DFT results

HISS run on V_O near the a-SiO₂/a-InGaZnO₄ interface, 0.3 angstroms inside the SiO₂ (amorphous) from interface 1 (remark: one site in one model; a metastable level in HSE06; the same calculation in HSE06 missed its lab check) finished: defect level (+1/0) above EV of a-InGaZnO₄ = 3.02 eV
HSE run on V_O + S near the interface of a-Al₂O₃ on a-InGaZnO₄, 0.4 angstroms inside the Al₂O₃ (amorphous) from interface 2 (remark: one site in one model; a metastable level; the glass itself may hold the carrier; the defect moves or rebonds away from this site; includes a wider rearrangement of the stack; its depth differs with its charge; this method missed its lab check) finished: defect level (+4/+3) above EV of a-InGaZnO₄ = 1.94 eV